First-principles data

Compound & Space group & Method & Mean atomic volume [Å^3/atom] \\
\hline
orthorhombic potassium gadolinium copper oxide (KGdCuO$_3$) & #71 & r²SCAN+U & 14.7 \\
orthorhombic AuSbSe & #29 & r²SCAN+rVV10 & 26.0 \\
tetragonal Ga$_2$SiS & #122 & r²SCAN+rVV10 & 21.3 \\
CsErTe2 & R-3m & r²SCAN+rVV10 & 38.2 \\
LuAuO2 & R-3m & hybrid DFT (HSE06) & 15.8 \\
perovskite SrFeO$_3$ & - & DFT (r2SCAN) & 11.2 \\
MnCo2In2 & Immm & DFT (r2SCAN) & 15.9 \\
monoclinic Sr$_4$GeI$_4$ & #12 & r²SCAN+rVV10 & 40.1 \\
LaYTe3 & Pnma & DFT (r2SCAN) & 32.6 \\
cubic Fe-Co compound Fe$_7$Co & #229 & r²SCAN+rVV10 & 11.5 \\
orthorhombic scandium gold telluride (Sc$_7$Au$_2$Te$_2$) & #44 & hybrid DFT (HSE06) & 23.1 \\
cubic aluminum selenide (Al$_5$Se$_8$) & #216 & DFT (PBEsol) & 21.4 \\